Simulation summary

MACE-MPA-0 (machine-learned potential) gives Zn2CuRu [P4/mmm] an energy relative to the Fm-3m ordering of -7.965 meV per atom.

PET-OMat-S (machine-learned potential) predicts that Sr2TiRuO6 [P4/mmm] (P4/mmm order with 33% unlike pairs) has an energy relative to the Fm-3m ordering of 23.73 meV per atom.

PBEsol gives Ni2ZrMg [P4/mmm] (ordering with P4/mmm symmetry, 33% of pairs unlike) (remark: doubtful) an energy relative to the Fm-3m ordering of 35.41 meV per atom.

PBEsol predicts that AlTaK2O6 [P4/mmm] (ordering with P4/mmm symmetry, 33% of pairs unlike) has an energy relative to the Fm-3m ordering of 31.63 meV per atom.